ZrTiCoPd, (110) film, about 8 Å thick (on the ordered crystal's own axes), with Ir for the outermost Co
functional: optB88-vdW
density of states N(E) averaged over approximately EF ± 0.2 eV: 0.844 states/eV per atom